SrKBr3 [Cmcm, No. 63], (100) slab, 8.8 Å thick film | DFT (PBEsol) | γ_surf 0.30 J m⁻²
Cd4ZnSe4S [P1] | HSE06 hybrid DFT | density 5.310 g/cm3 | average nearest-neighbor distance 2.516 angstrom | a-axis length 6.004 angstrom | cell length b 7.328 angstrom | lattice parameter c 7.351 angstrom | average distance between S and its 4 nearest neighbours 2.513 angstrom
BiSc2SbTe6 [Cm, No. 8], two-dimensional (2D) nanosheet, 2 layers thick | rev-vdW-DF2 (remark: doubtful) | E_vac − E_CBM 4.61 eV
TaLi7O6 [R3, No. 146], substitutional Ir on the Ta site, 1 of 4 replaced | r2SCAN meta-GGA | a-axis length 5.514 angstrom | lattice parameter c 14.50 angstrom | avg. dopant–NN distance (6 neighbors) 1.997 angstrom | change in cell volume per atom -0.574 %
AgBiSF2 [Cmcm], (100) surface, 5.7 Å film | HISS+SOC | ionization potential 7.61 eV
AgPd2Hf [P4/mmm, No. 123], (110) slab, 12.0 Å thick film | DFT (PBEsol) | electron work function 4.53 eV
GaLa3O [C2/m, No. 12] | DFT-LDA | calculated Eg 0.00 eV
Pb5CdSe3Te3 [P1] | SCAN | calculated largest spacing between adjacent energy levels near the Fermi level 0.843 eV | calculated HOMO-LUMO energy gap ΔEHL 0.843 eV